First-principles data

crystal  system  theory  remark  result
MoO₃(C₆H₅O)⁻ (aq)  tetrahedral, singlet, ligand bound by 1 phenolic O; ligand, in any protonation state: phenolate  B3LYP-D4/C-PCM with no outer waters  -  highest harmonic vibrational frequency 3203 1/cm
gaseous Cl2O  name: dichlorine monoxide  binary-encounter-Bethe (BEB) theory on Hartree-Fock orbitals with an ωB97M-V threshold  not checked against measurements  electron-impact ionisation rate coefficient for Maxwellian electrons at kT = 2 eV 1e-16 m³/s; electron-impact ionisation rate coefficient for Maxwellian electrons at kT = 3 eV 1e-15 m³/s; electron-impact ionisation rate coefficient for Maxwellian electrons at kT = 5 eV 7.9e-15 m³/s; electron-impact ionisation rate coefficient for Maxwellian electrons at kT = 10 eV 4.6e-14 m³/s